First-principles data

* ZnS [P6_3mc], slip by 1/3[-1-123] on (11-22), between atomic planes 1.22 Å apart: HSE06 on r2SCAN geometries (remark: not checked against measurements) unstable stacking energy, atoms relaxed laterally as well as along the fault normal 1137 mJ/m²
* AlAs [F-43m], slip by 1/6[11-2] on (111), in the glide set, under 3% compressive strain along the plane's normal, counting the work against that constant stress: HSE06 on r2SCAN geometries (remark: not checked against measurements) unstable stacking-fault energy, relaxed only along the normal 1478 mJ/m², GSFE at full slip (normal relaxation only) 33.8 mJ/m²
* TiSi2 [Cmcm], slip by [100] on (001), between atomic planes 1.78 Å apart, axes a < c < b: r2SCAN meta-GGA (remark: not checked against measurements) unstable stacking-fault energy, relaxed only along the normal 1904 mJ/m², fractional slip displacement at the energy maximum, relaxed only along the plane normal 0.5, peak restoring shear stress from the GSFE curve, normal-only relaxation 24.14 GPa
* RhAl [Pm-3m], slip by 1/2[1-11] on (110): r2SCAN meta-GGA (remark: not checked against measurements; the energy rises all the way to the end) unstable stacking-fault energy, relaxed only along the normal 1314 mJ/m², fractional slip displacement at the energy maximum, relaxed only along the plane normal 1
* W [Im-3m], slip by 1/2[11-1] on (112): RPBE on r2SCAN geometries (remark: not checked against measurements) unstable stacking-fault energy, relaxed only along the normal 1768 mJ/m²
* AlSb [F-43m], slip by 1/2[1-10] on (111), in the glide set: r2SCAN meta-GGA (remark: not checked against measurements) unstable stacking-fault energy, relaxed only along the normal 3011 mJ/m², fractional slip displacement at the energy maximum, relaxed only along the plane normal 0.5, peak restoring shear stress from the GSFE curve, normal-only relaxation 26.61 GPa
* HfB2 [P6/mmm], slip by 1/3[11-2-3] on (01-11), between atomic planes 1.43 Å apart: PBEsol on r2SCAN geometries (remark: not checked against measurements) unstable stacking-fault energy, relaxed only along the normal 4459 mJ/m²
* InP [F-43m], slip by 1/2[1-10] on (110): HSE06 on r2SCAN geometries (remark: not checked against measurements) unstable stacking energy, atoms relaxed laterally as well as along the fault normal 1236 mJ/m²
* RuSi [Pm-3m], slip by 1/2[1-11] on (110): RPBE on r2SCAN geometries (remark: not checked against measurements; the energy rises all the way to the end) unstable stacking-fault energy, relaxed only along the normal 1343 mJ/m²
* BeTe [F-43m], slip by 1/2[1-10] on (111), in the shuffle set: r2SCAN meta-GGA (remark: not checked against measurements) unstable stacking energy, atoms relaxed laterally as well as along the fault normal 1078 mJ/m², position of the unstable stacking fault as a fraction of the slip vector (normal and lateral relaxation) 0.5
* ZnSe [F-43m], slip by 1/6[11-2] on (111), in the glide set, under 2% compressive biaxial strain in the plane: r2SCAN meta-GGA (remark: not checked against measurements) unstable stacking-fault energy, relaxed only along the normal 781 mJ/m², fractional slip displacement at the energy maximum, relaxed only along the plane normal 0.5, peak restoring shear stress from the GSFE curve, normal-only relaxation 11.54 GPa, GSFE at full slip (normal relaxation only) 13.2 mJ/m²
* MgO [Fm-3m], slip by 1/2[1-10] on (110): PBEsol on r2SCAN geometries (remark: not checked against measurements) unstable stacking-fault energy, relaxed only along the normal 1055 mJ/m²